Compound  Symmetry  Theory  Result
CoPt2Zn  P4/mmm  r2SCAN  relative change in magnetic moment per unit volumetric strain, (dM/M)/(dV/V) 0.26; bulk modulus −V(∂P/∂V) 209 GPa
Co₃TeO₈  P1, No. 1  r2SCAN+U  effective mass of electrons at an angle of 12° to the crystallographic a axis 4.0 m_0; effective electron mass at 8° to the b* axis 6.9 m_0; electron effective mass in a direction tilted 14 degrees from the c axis 12 m_0
Ru₂TaGe  I4/mmm, No. 139  r2SCAN  main component Vzz of the EFG tensor at Ru -0.07 ×10²¹ V/m²; Ru-site field-gradient asymmetry parameter 0.00; magnitude of the Ru quadrupole coupling constant 0.825 MHz; highest pure quadrupole resonance frequency of ruthenium 0.247 MHz; main component Vzz of the EFG tensor at Ta -0.47 ×10²¹ V/m²; Ta-site field-gradient asymmetry parameter 0.00
AuGaBr5  C2/c  r2SCAN+rVV10  main component Vzz of the EFG tensor at Ga 7.66 ×10²¹ V/m²; Ga-site field-gradient asymmetry parameter 0.94; magnitude of the Ga quadrupole coupling constant 31.7 MHz; highest pure quadrupole resonance frequency of gallium 18.0 MHz
YSb₂  Pnma, No. 62  r2SCAN+rVV10  main component Vzz of the EFG tensor at Y 1.26 ×10²¹ V/m²; Y-site field-gradient asymmetry parameter 0.17
RhIrPt  P4/nmm, No. 129  r2SCAN  real part of the dielectric constant at a wavelength of 633 nm -30; ε″(633 nm) 30
Co₂GaSe₄  Fd3̄m, No. 227  r2SCAN  theoretical band gap Eg 0.00 eV
Ti₄WAu₃  P4/mmm, No. 123  r2SCAN  plasma energy 4.01 eV; root-mean-square Fermi velocity 3.49 ×10⁵ m/s; interconnect figure of merit ρλ 12.1 ×10⁻¹⁶ Ω m²; lowest Drude plasma frequency 2.82 eV; largest principal value of ωp 4.49 eV; ρ0λ along the best axis 10.2 ×10⁻¹⁶ Ω m²
SrCo₂SbN  Cmcm, No. 63  r2SCAN  magnitude of the Co quadrupole coupling constant 75.8 MHz; highest pure quadrupole resonance frequency of cobalt 16.1 MHz; main component Vzz of the EFG tensor at Sb -3.65 ×10²¹ V/m²; Sb-site field-gradient asymmetry parameter 0.21; magnitude of the Sb quadrupole coupling constant 47.9 MHz; highest pure quadrupole resonance frequency of antimony 14.3 MHz
Dy₄CoCd  F4̄3m, No. 216  r2SCAN  V/N 24.7 Å^3/atom
Sr₃Co₂TaO₉  C2, No. 5  r2SCAN+U shifted to the HSE06 gap  theoretical absorption onset relative to the band gap 0.03 eV; photon energy at which the direct absorption coefficient reaches 10 μm⁻¹ 1.42 eV; absorption coefficient at 589 nm from direct transitions 22 per μm; theoretical maximum power conversion efficiency of a 0.5 μm thick solar cell from direct absorption 31.8 %
AcCrO4Cl  C2/m  r2SCAN  theoretical band gap Eg 2.16 eV
Gd₂PoS₂  P3̄m1, No. 164  r2SCAN+rVV10 shifted to the HSE06 gap  RI at 589 nm (polarization ⊥ c) 3.04; refractive index n in the crystallographic c direction at λ = 589 nm 3.01
LaPd4Zn2Al  R-3m  r2SCAN  width of the energy range where the principal components of Re ε differ in sign 0.00 eV; ⟨ε2^inter⟩ (800–2500 nm) 45
SrNiPt₂Ga₄  R3̄m, No. 166  r2SCAN  ħω_p (intraband, unscreened) 5.08 eV; minimum unscreened ħω_p over polarizations 2.41 eV; lowest-energy plasmon 14.33 eV; plasmonic FOM (−Re ε/Im ε) at 633 nm 0.09; absorptance averaged over the solar spectrum in the opaque limit 40 %; visible light transmission (VLT) through a 10 nm film 34 %
ordered W₀.₅Mo₀.₅Ni₃  Pmm2, No. 25  r2SCAN  G-modulus 103 GPa; Young's modulus 273 GPa; Poisson's ratio 0.33; theoretical density 11.4 g cm⁻³; bulk modulus −V(∂P/∂V) 264 GPa; A^U 0.49
Ir2FeAl  P4/mmm  r2SCAN  abs(m_spin) on Ir (SOC) 0.52 μB; abs(m_spin) on Fe (SOC) 3.40 μB; total spin mag. moment incl. SO coupling 4.40 μB per formula unit
U₄Re₇Si₆  Im3̄m, No. 229  r2SCAN  N(EF) with SOC 0.61 per eV per atom
RhPdPt₂  P4/mmm, No. 123  r2SCAN  ħω_p (intraband, unscreened) 7.06 eV; minimum unscreened ħω_p over polarizations 6.45 eV; plasmonic FOM (−Re ε/Im ε) at 633 nm 0.93; absorptance averaged over the solar spectrum in the opaque limit 21 %; visible light transmission (VLT) through a 10 nm film 16 %; width of the energy range where the principal components of Re ε differ in sign 0.00 eV
CaLa₄Cu₆S₁₀  P1̄, No. 2  r2SCAN  theoretical band gap Eg 1.79 eV
Ni₃RhPd  P1̄, No. 2  r2SCAN  second-order elastic constant C45 -20.8 GPa; second-order elastic constant C46 -13.9 GPa; second-order elastic constant C56 3.3 GPa
Mg₂Pd₂In  R3̄m, No. 166  r2SCAN  ħω_p (intraband, unscreened) 6.98 eV; minimum unscreened ħω_p over polarizations 5.52 eV; lowest-energy plasmon 11.89 eV; plasmonic FOM (−Re ε/Im ε) at 633 nm 1.4; absorptance averaged over the solar spectrum in the opaque limit 32 %; visible light transmission (VLT) through a 10 nm film 53 %
BaAg6Au6  Immm  r2SCAN  V/N 19.8 Å^3/atom
Sr₂Ni₃F₁₀  C2/m, No. 12  r2SCAN+U  n-type DOS effective mass 13 m_0; effective density of states for electrons at room temperature 1.2e+21 cm^-3; gap to the next-higher conduction band in the same spin channel 0.01 eV; hole eff. mass 21 m_0; hole density-of-states effective mass 18 m_0; effective density of states for holes at room temperature 1.9e+21 cm^-3